reaction Ru(acac)2(CO)2* → Ru(acac)2(CO)* + CO* on Ru(10-15), acac: acetylacetonate
functional: r²SCAN+rVV10//rev-vdW-DF2
remark: the same calculation in rev-vdW-DF2 missed its lab check; no saddle, as the path falls straight to the products; the top lies below the separated reactants or products
top of the proposed energy profile, referenced to the adsorbed reactant: -0.02 eV
maximum energy along the proposed reaction path, relative to the gas-phase reactant: -4.30 eV